First-principles data

compound; space group; case; method; electronic DOS in a window of about ±0.4 eV centered on the Fermi energy [states/eV per atom]
Ta2Si (ditantalum silicide); No. 140; Be_Si center, Be doping level: 25%; LDA; 0.528
Ta2WMoSe8; P1; -; rVV10; 0.545